Calculated properties

Compound, System, Theory, Remark, Initial-state Ga 1s binding-energy shift (relative to its element's mean in the defect-free film) [eV], Initial-state Ga 1s binding-energy shift (relative to the same atom without the defect) [eV]
low-density a-InGaZnO4 model with ρ = 4.75 g·cm⁻³, "Ga atom (bonded to 4 O; 3.48 Å from the defect) at an O vacancy holding one H (charge -1; as H on metal; the missing O was bonded to 1 In, 1 Ga and 2 Zn; nearest metals Zn at 1.7 Å, Ga at 2.0 Å, Zn at 2.3 Å, In at 2.5 Å and Zn at 3.2 Å)", r2SCAN, "not checked against measurements; a learned potential made the glass; it may ionize in a larger cell; metals trap two of the electrons, and in HSE06 such forms are almost never as stable as charge +1; without the cell's charged background, about 0.2 eV higher per unit of positive charge; with the core hole its sign may differ", -0.22, -0.10
amorphous oxide with a metal composition of In:Ga:Zn = 2:1:2, "Ga atom (with a share of the trapped electrons; neighbours O at 1.87, 1.92 and 2.12 Å; nearest metal In at 2.72 Å; 1.56 Å from the defect) at an O vacancy holding one H (charge -1; as H on metal; the missing O was bonded to 3 In and 1 Ga; nearest metals Ga at 1.6 Å, In at 2.2 Å, In at 2.4 Å, In at 2.5 Å and Ga at 3.4 Å)", r2SCAN, "not checked against measurements; a learned potential made the glass; it may ionize in a larger cell; metals trap two of the electrons, and in HSE06 such forms are almost never as stable as charge +1; includes a lasting rearrangement of the glass; without the cell's charged background, about 0.2 eV higher per unit of positive charge; with the core hole its sign may differ", 0.29, 0.17
Ga2O3 in the amorphous phase, "Ga atom (bonded to 5 O; to 4 O without the defect; 2.91 Å from the defect) at interstitial H (charge -1; as H on metal; nearest metals Ga at 1.5 Å, Ga at 1.9 Å, Ga at 2.9 Å, Ga at 3.2 Å and Ga at 3.3 Å)", r2SCAN, "not checked against measurements; a learned potential made the glass; usually not the lowest form at this charge; without the cell's charged background, about 0.2 eV higher per unit of positive charge; with the core hole its sign may differ", 0.14, -0.10
amorphous oxide with a metal composition of In:Ga:Zn = 1:3:2, "Ga atom (bonded to 4 O; 3.58 Å from the defect) at interstitial H (charge +1; as a hydroxyl; nearest metals Zn at 2.5 Å, In at 2.7 Å, Zn at 2.8 Å, Ga at 3.0 Å and Zn at 3.0 Å)", r2SCAN, "not checked against measurements; a learned potential made the glass; without the cell's charged background, about 0.2 eV higher per unit of positive charge; with the core hole its sign may differ", -0.20, 0.01
amorphous oxide with a metal composition of In:Ga:Zn = 4:2:3, "Ga atom (bonded to 4 O; 2.70 Å from the defect) at an O vacancy (charge +2; the missing O was bonded to 2 In, 1 Ga and 1 Zn; nearest metals Zn at 2.0 Å, In at 2.3 Å, In at 2.4 Å, Ga at 2.5 Å and Ga at 2.7 Å)", r2SCAN, "not checked against measurements; a learned potential made the glass; without the cell's charged background, about 0.2 eV higher per unit of positive charge; with the core hole its sign may differ", -0.03, -0.09
amorphous oxide with a metal composition of In:Ga:Zn = 1:4:1, "Ga atom (bonded to 4 O; 3.38 Å from the defect) at an O vacancy holding one H (charge +1; as H on metal; the missing O was bonded to 1 In and 2 Ga; nearest metals Zn at 2.0 Å, In at 2.3 Å, Ga at 2.7 Å, Ga at 3.1 Å and Ga at 3.4 Å)", r2SCAN, "not checked against measurements; a learned potential made the glass; includes a lasting rearrangement of the glass; without the cell's charged background, about 0.2 eV higher per unit of positive charge; with the core hole its sign may differ", 0.30, 0.00
amorphous In-Ga-Zn oxide (In:Ga:Zn = 2:1:1), "Ga atom (bonded to 5 O; 2.79 Å from the defect) at interstitial H (charge +1; as a hydroxyl; nearest metals In at 2.6 Å, Ga at 2.6 Å, In at 2.7 Å, Ga at 2.8 Å and In at 2.8 Å)", r2SCAN, "not checked against measurements; a learned potential made the glass; without the cell's charged background, about 0.2 eV higher per unit of positive charge; with the core hole its sign may differ", 0.41, 0.14
amorphous oxide with a metal composition of In:Ga:Zn = 4:1:1, "Ga atom (bonded to 4 O; 3.94 Å from the defect) at an O vacancy holding two H (charge +2; as one H on metal and a hydroxyl; the missing O was bonded to 3 In and 1 Ga; nearest metals In at 2.2 Å, In at 2.2 Å, In at 2.3 Å, Ga at 2.4 Å and In at 3.1 Å)", r2SCAN, "not checked against measurements; a learned potential made the glass; without the cell's charged background, about 0.2 eV higher per unit of positive charge; with the core hole its sign may differ", -0.11, 0.06